Calculated properties

compound, system, theory, remark, "Si 2p BE (vs. EF, calibrated to one measured line) [eV]"
a-SiO₂ between two TiN(001) contacts (1.7 extra O/nm²), Si atom (bonded to 1 H at 1.50 Å and 3 O at 1.60 to 1.71 Å; bonded to the added H; 2.6 Å into the amorphous SiO2 from the electrode's outer plane) at H on O's site (2.0 Å into the amorphous SiO2 from the electrode's outer plane) in a stack, PBEsol ΔSCF on r²SCAN geometries, atoms' shifts narrowly missed their lab check; one small model of the interface; the oxide's binding energies are probably too high, 102.62